Simulation summary

Formula, Symmetry, observed, Functional, Remark, Energy of formation [eV per atom]
NbTiMo2Si4, Pm, -, LDA+SOC, doubtful: it includes the strain energy of another functional's geometry, -0.52
FrPdH, Cmcm, -, r²SCAN+rVV10, -, -0.25
Li₃OPSe₃, "Cm, #8", -, PBEsol, -, -1.14
Ni₃Sn, "I4/mmm, #139", "Ni3Sn (LT, P63/mmc): formation enthalpy -93.8 kJ/mol (298 K)", PBEsol, -, -0.20
Ca₂Cl₆Sr, "P6̄2m, #189", -, vdW-DF2, -, -2.72
CoNiZnZr, "F4̄3m, #216", -, PET-OMat-S (machine-learned potential), -, -0.33
Ge₂Se₃TeY₆, "C2, #5", -, PBEsol, -, -1.57
Ta2PdRh3Al2, I4mm, -, RPA@r²SCAN, -, -0.78
AsIrSr, "P6₃/mmc, #194", -, rSCAN, -, -0.78
SSeTe₂Zr₂, "R3m, #160", -, r²SCAN+rVV10, doubtful: it includes the strain energy of another functional's geometry, -1.24
HfIn₅, "Cmmm, #65", -, LDA, doubtful: it includes the strain energy of another functional's geometry, -0.02
YZnIn5, P4/mmm, -, r²SCAN+SOC, -, -0.26
Cd₂HgMgS₄, "P3m1, #156", -, PET-MAD-S 1.6+D3(BJ) (machine-learned potential), -, -0.92
GaLi₂Rh, "P4/mmm, #123", -, PET-MAD-S 1.6 (machine-learned potential), -, -0.43
V8N, Fm-3m, -, r²SCAN, -, -0.17
CMoN₅Nb₅, "P3m1, #156", -, PET-OMat-S (machine-learned potential), -, -0.87
AgCu₃Mg₄Sb₄, "P4̄3m, #215", -, HSE06, doubtful: it includes the strain energy of another functional's geometry, -0.34
Ag2InBSe4, I-4, -, r²SCAN, -, -0.33
NaLuS2, R-3m, -, r²SCAN, -, -2.12
Au₂CdSc, "Fm3̄m, #225", -, HSE06, doubtful: it includes the strain energy of another functional's geometry, -0.62
AgCaP, "P6₃/mmc, #194", -, PBEsol, -, -0.77
GdKO₂, "R3̄m, #166", -, SevenNet-0 (machine-learned potential), -, -2.50
I₆MgRbSb, "P312, #149", -, HSE06, -, -1.00
BiK₂S₃SeY, "Pm, #6", -, LDA, doubtful: it includes the strain energy of another functional's geometry, -1.42